According to r2SCAN+rVV10, the (101) surface plane of GaInSe4Zn (space group I-4, no. 82) (remark: may be polar) has a specific surface energy of 0.60 J/m².
According to r2SCAN+rVV10, CrGa15Bi8P8 (space group C2) (remark: the magnetic order is undecided) has a maximum magnetic moment on an individual atom of 3.16 μB, a magnetisation μ_0M of 0.04 T, a modulus of the electron spin polarization P(E_F) of 94 % and a min(E_non-FM) − E_FM of 2 meV per magnetic atom.
At the hybrid DFT (HSE06) level, GeLi2MgO4 (space group Pmn2_1, no. 31) shows a magnetization M of 0.00 μB/atom.
According to hybrid DFT (HSE06), AlCaN3Si (space group P2_1, no. 4) has a magnetization M of 0.00 μB/atom.